Formula, Symmetry, System, Theory, Remark, Result, observed
BaPdO3, C2/m, "(010) surface, 8.4 Å film", PBEsol, -, surface energy 0.74 J/m2, -
CaAl3Ge, No. 1, -, r2SCAN, -, bulk modulus 60 GPa, -
Sn3PO4F3, No. 1, "S atom occupying an O lattice site (1-fold site), sublattice concentration 1/12", MACE-MPA-0 (machine-learned potential), -, substitution energy 3.23 eV, -
BaZn2Sb2 (11-20) surface, No. 164, 4.5 Å thick film, PBEsol, -, surface energy 0.42 J/m2, -
AuAgC4N4, No. 13, "Hg atom occupying an Ag lattice site, sublattice concentration 1/4", r2SCAN, -, net spin moment of the cell 1 μB; largest spin moment on one atom 0.319 μB, -
Zr3Ti2Zn, -, "(110) surface slab, thickness ≈ 9 Å", HSE12s, -, density of states within about 0.2 eV of the Fermi level 1.066 states/eV per atom, -
BaAgF5 (001) surface, No. 2, 7.6 Å thick film, HISS, -, calculated smallest direct gap 4.384 eV, -
Ru2Ni3CuAl6, P4mm, "neutral Ru vacancy (site 1 of 2), 48-atom cell", AM05, -, density of states within about 0.4 eV of the Fermi level 0.404 states/eV per atom, -
PdP2S6, No. 5, "2D form, N = 2 layers", rVV10, -, hole mass (harmonic mean over directions) 0.769 m_e, -
Ni4Cu3In3, P-3m1, "Au substituting for Cu (6-fold site), 1 in 9", r2SCAN, -, density of states within about 0.4 eV of the Fermi level 0.545 states/eV per atom, -
sulphotsumoite (Bi3Te2S), -, "Ru atom occupying a Bi lattice site (next to 3 S), sublattice concentration 1/18", r2SCAN, -, calculated gap between filled and empty levels 0.000 eV, -
CuAlTe2 (copper aluminum ditelluride), No. 122, "Be atom occupying an Al lattice site, sublattice concentration 1/8", PBEsol, -, calculated widest gap near the Fermi level 1.233 eV; calculated gap between filled and empty levels 0.000 eV, "undoped CuAlTe2 (chalcopyrite, I-42d): band gap 2.06 eV (300 K)"
LaRuNiGa2 (100) surface, No. 129, 4.3 Å thick film, HSE06, -, calculated band gap 0.00 eV, -
WTe2 (tungsten ditelluride), No. 62, -, r²SCAN+D3(BJ), -, density of states within about 0.4 eV of the Fermi level 0.224 states/eV per atom, -
AgCrTe2, No. 166, -, MS1, -, largest spin moment on one atom 3.096 μB, -
CaRh6Ge3Sb, No. 187, "Sn atom occupying a Ge lattice site, sublattice concentration 1/9", BEEF-vdW, doubtful: it includes the strain energy of another functional's geometry, substitution energy 0.47 eV, -
Y2Pt5Si2, No. 123, "neutral Y-site vacancy (12-fold site), 36-atom supercell", r2SCAN, -, density of states within about 0.4 eV of the Fermi level 0.401 states/eV per atom, -
Mg12Sc, I4/mmm, -, SevenNet-0 (machine-learned potential), -, shear modulus (Hill average) 13.45 GPa; Young's modulus (Hill average) 36.24 GPa; elastic constant C11 61.97 GPa; elastic constant C12 27.51 GPa; elastic constant C13 29.08 GPa; elastic constant C33 59.58 GPa, -
Ca4BiTe2Br (100) surface, No. 139, 9.4 Å thick film, rev-vdW-DF2, -, ionization energy 4.18 eV, -
AuCu2InSn4, No. 164, -, r2SCAN, -, energy of formation 0.00 eV/atom, -
CdZn2P2, No. 12, -, r2SCAN, -, density of states within about 0.4 eV of the Fermi level 0.102 states/eV per atom, -
Zr10AlSn5, No. 5, middle dopant–dopant configuration, HSEsol, -, density of states within about 0.4 eV of the Fermi level 0.438 states/eV per atom, -
BaCuBi, No. 109, -, r²SCAN+SOC, doubtful: it includes the strain energy of another functional's geometry, energy of formation -0.61 eV/atom, -
In2SSe2, -, "Te substituting for Se (site 1 of 2) in a sheet, 1 in 8", LAK, -, ionization energy 6.10 eV, -